r²SCAN+rVV10 gives CsSrAs [No. 129] a D<sub>calc</sub> of 4.04 g/cc, an E<sub>hull</sub> (compound itself excluded from the hull) of -60 meV per atom and an E<sub>coh</sub> of 2.95 eV/atom.